{"compound": "Cd2F9K3Mg", "space_group": "P-3m1", "method": "PET-MAD-S 1.6 (machine-learned potential)", "remark": "doubtful: the cell and its end members may not have kept one structure", "ΔE_mix vs. Pm-3m KMgF3 and Pm-3m KCdF3 [meV per atom]": -1.467}